DFT results

crystal & symmetry & system & method & remark & result \\
\hline
BeFeCoSi & F-43m & - & PBEsol & - & volume 9 Å³ per atom \\
GaAl2BAs4 & Cm & neutral V_Al (site 2 of 2), 32-atom cell & r2SCAN & doubtful & net spin moment of the cell 1 μB \\
CdZnSeTe & P3m1 & - & PBEsol & - & formation energy -0.4 eV per atom \\
Ti2TaNbNi4Al8 & Fmm2 & - & RPBE & - & formation energy -0.3 eV per atom \\
indium(II) telluride & R3m & atomically thin sheet, 1 layer & HSE06@PBE & - & electron affinity 3.6 eV \\
CSi3 & P3m1 & (11-20) surface, 3.4 Å film & PW91 & - & ionization potential 4.7 eV \\
Ti2ZnSn & Pmmm & neutral Ti vacancy, 32-atom cell & PBEsol & - & density of states within about 0.4 eV of the Fermi level 0.823 states/eV per atom \\
IrCoSi2(001) & P2_1 & 13.9 Å film & PBE & - & surface energy 1.5 J/m² \\